Simulation summary

6H-CSi, +0.8% (112̄0) biaxial strain | MEAM (force field) | strain energy 1.971 meV atom⁻¹ | average in-plane stress (tensile positive) 3.775 GPa